Calculated properties

W4NbMoGe4Si8 (Amm2) / WC (remark: doubtful: it includes the strain energy of another functional's geometry) / ΔH_mix relative to W₂MoGe₂Si₄ (Fmm2) and W₂NbGe₂Si₄ (Fmm2): 0.880 meV atom⁻¹